{"formula": "InGaZnO4", "sg": "P2/m", "case": "Mg on Zn's site next to W on In's site, Ga and Zn ordered in rows, charge +2, spin 1/2, on the In site with 6 O at a mean 2.19 Å, about C1 symmetry", "xc": "hybrid DFT (HSE06)", "remark": "sensitive to the k-mesh", "spin population summed over all Ga atoms [electrons]": 0.01, "spin population summed over all In atoms [electrons]": 0.03, "spin population summed over all Mg atoms [electrons]": 0.00, "spin population summed over all O atoms [electrons]": 0.19, "spin population summed over all W atoms [electrons]": 0.76, "spin population summed over all Zn atoms [electrons]": 0.00}
{"formula": "GaN", "case": "Ga-site Zn paired with Ga-site In (Zn_{Ga}–In_{Ga}), spin-1/2 center with charge 0, near-Cs symmetry", "xc": "r²SCAN on HSE06 geometries", "spin population summed over all Ga atoms [electrons]": -0.03, "spin population summed over all In atoms [electrons]": 0.00, "spin population summed over all N atoms [electrons]": 0.99, "spin population summed over all Zn atoms [electrons]": 0.04}